Simulation summary

Cs3Co2O5 (P2_12_12_1, #19); r2SCAN+U; magnetic moment: 0.10 μB per atom
LiBeP (P4/nmm, #129); LAK; magnetic moment: 0.00 μB per atom
BaLu2ZnO5 (P4/mbm); DFT-r2SCAN; magnetic moment: 0.00 μB per atom
SrPbI2F2 (P4/nmm, #129); HSE06+D3; magnetic moment: 0.00 μB per atom
Na2CrO3 (Fddd); r2SCAN+U; magnetic moment: 0.00 μB per atom
HfMn2Si2 (I4/mmm, #139); DFT-r2SCAN; magnetic moment: 0.87 μB per atom
ScInSn2 (P4/mmm); DFT-r2SCAN; magnetic moment: 0.00 μB per atom
SiO(SO4) (I2_12_12_1, #24); DFT-r2SCAN; magnetic moment: 0.00 μB per atom
TlAlTe2 (I4/mcm, #140); DFT-HSE06; magnetic moment: 0.00 μB per atom
Ti3Pb (P6_3/mmc, #194); DFT-r2SCAN; magnetic moment: 0.00 μB per atom
cobalt(IV) fluoride (CoF4) (R-3, #148); r2SCAN+U; magnetic moment: 0.00 μB per atom
BaPdF4 (P42/mmc); DFT-r2SCAN; magnetic moment: 0.00 μB per atom